With harmonic transition-state theory on RPBE//rev-vdW-DF2, we obtain for the reaction Al(iPr-amd)(CH3)2* → Al(iPr-amd)(CH3)* + CH3* on Al-terminated θ-CuAl2(001) (iPr-amd: N,N'-diisopropylacetamidinate) (remark: the barrier may be too low, as DFT didn't follow the whole path; the reactant is unbound in this method, so this means little) a log10 of the forward rate coefficient in s⁻¹ at 200 °C of 13.0, a log10 of the forward rate coefficient in s⁻¹ at 300 °C of 13.1 and a log10 of the forward rate coefficient in s⁻¹ at 400 °C of 13.1.